First-principles data

| formula | symmetry | case | theory | remark | substitution energy E_sub [eV] |
|---|---|---|---|---|---|
| ilmenite NiTiO3 | R-3 | Mo substituting for Ti, 1 in 8 | TM | not the ground state; doubtful: it includes the strain energy of another functional's geometry | 4.04 |
| Ba2PdCu3Sb4 | C222 | Ge substituting for Sb (site 2 of 3), 1 in 12 | r2SCAN | - | 0.43 |
| NbO-type molybdenum mononitride | - | substitutional fluorine on the nitrogen site (F_N), 1 of 12 replaced | PBEsol+D3(BJ)-ATM | - | -1.77 |
| Ti₅Si₄ | No. 92 | substitutional hafnium on the titanium site (Hf_Ti) (14-fold site), 1 of 20 replaced | PET-MAD-S 1.6 (machine-learned potential) | - | 0.48 |
| Hg₂Zn₄SeTe₅ | No. 8 | substitutional aluminum on the mercury site (Al_Hg) (next to 2 Se and 2 Te), 1 of 6 replaced | LDA | doubtful | -0.25 |
| In₃Ga₅P₂Sb₆ | No. 25 | substitutional selenium on the phosphorus site (Se_P) (next to 2 Ga and 2 In), 1 of 4 replaced | LDA | doubtful: it includes the strain energy of another functional's geometry | -0.21 |
| VRh₆Ga | No. 123 | substitutional silver on the rhodium site (Ag_Rh) (next to 8 Rh and 4 V), 1 of 24 replaced | r2SCAN | - | 1.34 |
| LaPtPdIn | No. 187 | substitutional silver on the platinum site (Ag_Pt), 1 of 8 replaced | r2SCAN | - | 1.27 |
| CaYRh₄Ge₄ | No. 123 | substitutional scandium on the yttrium site (Sc_Y), 1 of 4 replaced | r2SCAN | - | 0.78 |
| SbTe | No. 164 | substitutional arsenic on the antimony site (As_Sb) (site 1 of 3), 1 of 24 replaced | r²SCAN+D3(BJ) | - | 0.43 |
| Ni5B3 | Fmmm | Zn substituting for Ni (4-fold site), 1 in 20 | BEEF-vdW | doubtful: it includes the strain energy of another functional's geometry | 1.19 |
| MgLaRu₂Ge₂ | No. 99 | substitutional silver on the ruthenium site (Ag_Ru), 1 of 8 replaced | PBEsol | - | 1.32 |
| SrPdBi₂O₆ | No. 146 | substitutional platinum on the palladium site (Pt_Pd), 1 of 4 replaced | r2SCAN | doubtful: the cells may differ in a second way, such as a distortion that only some of them made, so their differences needn't come from the stated change | -0.65 |
| NaCl-type stannous selenide | - | substitutional copper on the tin site (Cu_Sn), 1 of 16 replaced | optB86b-vdW | doubtful: it includes the strain energy of another functional's geometry | 1.33 |
| CaAg₂S₂ | No. 164 | substitutional zinc on the silver site (Zn_Ag), 1 of 18 replaced | optB88-vdW | doubtful: it includes the strain energy of another functional's geometry | 0.20 |
| Ba3SiO5 | I4/mcm | Ti substituting for Ba (8-fold site), 1 in 12 | PBEsol | - | 2.62 |